AgPdSn (F4̄3m), on the lattice of AgAuSn by PET-OMat-S (machine-learned potential) -> bulk modulus B_0 57 GPa
C₄H₄TlI₃N₂ (P1̄), +1.5% uniaxial strain along [010] by GW (G0W0@r2SCAN) -> calculated VBM–CBM gap 4.0 eV
MgRuIrSn (F4̄3m) by HSE -> ΔE_f -0.5 eV per atom
Ga4Al3N7 (R3m) by r²SCAN -> ΔE_f -0.7 eV per atom